Calculated properties

fergusonite LaNbO4 in C2/c; r2SCAN; formation energy -3.43 eV per atom
ordered Ba<sub>0.5</sub>Sr<sub>0.5</sub>IrRh<sub>2</sub>In<sub>4</sub> in P2/m, #10; rev-vdW-DF2; DOS within ~0.4 eV of E<sub>F</sub> 0.529 states/eV per atom
ordered Cd<sub>0.25</sub>Zn<sub>0.75</sub>Te in P-4m2, #115, neutral missing Zn atom (site 1 of 2), 32-atom simulation cell, with respect to the elemental phases; HSE06 (remark: doubtful: it includes the strain energy of another functional's geometry); ΔE<sub>f</sub> 3.30 eV
2H-ScCuO2 in P63/mmc, Lu substituting for Sc, 12.5% Lu; DD-PBE0; calculated widest band gap in the vicinity of the Fermi level 3.865 eV; calculated HOMO-LUMO gap 3.865 eV; vs measured: undoped ScCuO2 (phase not stated): optical gap = 3.3 eV
Ni<sub>2</sub>PdFe<sub>2</sub>Mn, (110) surface slab, around 7 Å in thickness, indices relative to the ordered structure's axes, outermost Mn exchanged for Co; r2SCAN; calculated energy band gap 0.00 eV
Rh<sub>3</sub>GeBi<sub>2</sub>(100) slab in Cmc2<sub>1</sub>, #36, film thickness 17.4 Å; HSE06 (remark: doubtful: it includes the strain energy of another functional's geometry); surface formation energy 0.83 J m⁻²
Y3Cu7Zn2 in C2/m, Zr substituting for Y (16-fold site), 1 in 9; vdW-DF3-opt1; DOS within ~0.4 eV of E<sub>F</sub> 0.619 states/eV per atom
Ti5CN4 in I4/mmm; HISS; DOS within ~0.4 eV of E<sub>F</sub> 0.304 states/eV per atom
In<sub>7</sub>MgAu<sub>4</sub> in Fd-3m, #227, dopants far apart; r2SCAN (remark: doubtful); defect–defect interaction energy (negative if attractive) 0.104 eV
Al<sub>2</sub>In<sub>2</sub>N<sub>3</sub>P in P3m1, #156, neutral missing Al atom (site 1 of 2), 32-atom simulation cell; HSE06; DOS within ~0.4 eV of E<sub>F</sub> 0.159 states/eV per atom
Ti4TaRu in C2/m; HSE06 (remark: doubtful: it includes the strain energy of another functional's geometry); formation energy -0.30 eV per atom
copper(III) fluoride in Im-3, #204; r2SCAN; DOS within ~0.4 eV of E<sub>F</sub> 0.357 states/eV per atom
BaSr2Ag6 in P6/mmm, (10-10) surface, 7.1 Å film; LDA (remark: doubtful); work function φ 3.15 eV
SrMgSn in Pnma, (001) surface, 4.4 Å film; PBEsol; surface formation energy 0.66 J m⁻²
BaMgPt2In in I-4m2, Ni substituting for Pt, 25% Ni; HISS; DOS within ~0.4 eV of E<sub>F</sub> 0.409 states/eV per atom
Al<sub>4</sub>Ag<sub>5</sub> in I4/mmm, #139, neutral interstitial C, Al-rich limit, 27-atom supercell; HSE06 (remark: doubtful: it includes the strain energy of another functional's geometry); ΔE<sub>f</sub> 2.09 eV
ZnPd<sub>5</sub>Ti<sub>4</sub> in P4/mmm, #123; PBEsol; DOS within ~0.4 eV of E<sub>F</sub> 0.982 states/eV per atom
Co<sub>4</sub>Ru<sub>3</sub>Ge<sub>2</sub>Si<sub>2</sub> in P3m1, #156; r2SCAN; DOS within ~0.4 eV of E<sub>F</sub> 0.742 states/eV per atom; spin polarization P close to the Fermi level -24.61 %; largest atomic spin magnetic moment 2.060 μ_B
AlCuPt in F-43m, #216; r2SCAN; DOS within ~0.2 eV of E<sub>F</sub> 0.339 states/eV per atom; mean Fermi speed 9.084 10⁵ m/s
La<sub>6</sub>GeAs<sub>3</sub>S<sub>2</sub> in P-1, #2, P-on-As substitution (site 2 of 2), site fraction 1/9; r2SCAN; lattice parameter along the a axis 4.326 angstrom; b 8.652 angstrom; length of lattice vector c 9.659 angstrom; mean dopant–neighbour distance over the 6 closest atoms 3.024 angstrom; per-atom volume change ΔV/V<sub>0</sub> -0.335 %
ZrMn6AlSn5 in P-6m2, neutral Al-on-Sn antisite (site 3 of 4), 39-atom cell; WC (remark: doubtful); total spin moment per cell 37.01 μ_B
In<sub>2</sub>Cu<sub>2</sub>AgNi in P3m1, #156, Au-on-Ag substitution, site fraction 1/6; PBEsol; DOS within ~0.4 eV of E<sub>F</sub> 0.343 states/eV per atom
AgMgRbTe<sub>2</sub>(100) slab in I-4m2, #119, film thickness 9.0 Å; HSE06; ionisation energy 4.70 eV
In<sub>2</sub>Ag<sub>2</sub>SiS<sub>6</sub> in Cc, #9, Sb-on-Si substitution, site fraction 1/4; r2SCAN+D3(BJ)-ATM (remark: doubtful: it includes the strain energy of another functional's geometry); ΔE<sub>sub</sub> 3.30 eV